Calculated properties

[PET-OMAD-S (machine-learned potential)] monoclinic TiTa2Nb4 intermetallic (space group C2/m, no. 12) (remark: without LO-TO splitting): highest optical phonon frequency at Γ = 202 cm^-1
[PET-MAD-S 1.6 (machine-learned potential)] hexagonal Li3PdGa2Al3 intermetallic (space group P-62m, no. 189) (remark: without LO-TO splitting): highest optical phonon frequency at Γ = 381 cm^-1
[PET-OMat-S (machine-learned potential)] orthorhombic ZrRhPdCu intermetallic (space group Pmmm, no. 47) (remark: without LO-TO splitting): highest optical phonon frequency at Γ = 211 cm^-1
[PET-OMat-S (machine-learned potential)] tetragonal Ba2In7Sn intermetallic (space group P-4m2, no. 115) (remark: without LO-TO splitting): highest optical phonon frequency at Γ = 153 cm^-1
[HSEsol] cubic TiGa7 intermetallic (space group Fm-3m, no. 225) (remark: without LO-TO splitting): highest optical phonon frequency at Γ = 218 cm^-1
[SevenNet-0 (machine-learned potential)] Pb2SnCdTe4 (space group R-3m) (remark: without LO-TO splitting): highest optical phonon frequency at Γ = 133 cm^-1
[PET-OMat-S (machine-learned potential)] MnTiSb2 (space group P-3m1) (remark: without LO-TO splitting): highest optical phonon frequency at Γ = 231 cm^-1
[EAM (force field)] orthorhombic CoNiAg6 intermetallic (space group Cmmm, no. 65) (remark: without LO-TO splitting): highest optical phonon frequency at Γ = 220 cm^-1
[PET-OMat-S (machine-learned potential)] orthorhombic SnGe5Pb2 (space group Pmm2, no. 25) (remark: without LO-TO splitting): highest optical phonon frequency at Γ = 237 cm^-1
[HSE06] Mo3Pd (space group Pm-3n) (remark: without LO-TO splitting): highest optical phonon frequency at Γ = 221 cm^-1
[PBEsol] tetragonal NbFe2Al intermetallic (space group P4/mmm, no. 123) (remark: without LO-TO splitting): highest optical phonon frequency at Γ = 395 cm^-1
[SevenNet-l3i5+D3(BJ) (machine-learned potential)] C3H20N4Se10 (space group Fmm2) (remark: doubtful: it relaxed to a cell whose proportions differ from the given one's by over 8%; without LO-TO splitting): highest optical phonon frequency at Γ = 3130 cm^-1
[SevenNet-0 (machine-learned potential)] tetragonal Li2YbGdF8 (lithium ytterbium gadolinium fluoride) (space group I-4, no. 82) (remark: without LO-TO splitting): highest optical phonon frequency at Γ = 402 cm^-1
[PET-MAD-S 1.6 (machine-learned potential)] tetragonal Sn4SSe2Te (space group P4/mmm, no. 123) (remark: without LO-TO splitting): highest optical phonon frequency at Γ = 167 cm^-1
[PBEsol] tetragonal NbCo3Ti2 intermetallic (space group P4/mmm, no. 123) (remark: without LO-TO splitting): highest optical phonon frequency at Γ = 298 cm^-1
[SevenNet-l3i5 (machine-learned potential)] monoclinic Au2InGaSe2Te2 (space group C2, no. 5) (remark: without LO-TO splitting): highest optical phonon frequency at Γ = 194 cm^-1